With PBEsol on rescaled RPBE geometries, we obtain for diffusion of interstitial helium in Co (Fm-3m, no. 225) (ferromagnetic) (remark: not checked against measurements) an E$_{m}$ (3D diffusion, without ZPE) of 0.18 eV and a 3D diffusion barrier with RPBE zero-point correction of 0.14 eV.